DFT results

crystal & space group & method & result \\
\hline
Fe1 Ni1 Se4 & P2$_{1}$/c, #14 & r2SCAN & electron effective mass at 19° from [10−1] 0.45 mₑ; electron effective mass at 20° from [101] 0.57 mₑ; electron m* (∥ b) 0.58 mₑ \\
Al2 Hf1 Ir3 & P4/mmm, #123 & r2SCAN & 5d-projected electron count per Hf site in the occupied bands 3.0; centroid of the occupied Hf 5d PDOS (E$_{F}$ = 0) -3.14 eV; 5d-projected electron count per Ir site in the occupied bands 8.1; centroid of the occupied Ir 5d PDOS (E$_{F}$ = 0) -3.32 eV; 3p-projected electron count per Al site in the occupied bands 2.2; centroid of the occupied Al 3p PDOS (E$_{F}$ = 0) -4.84 eV \\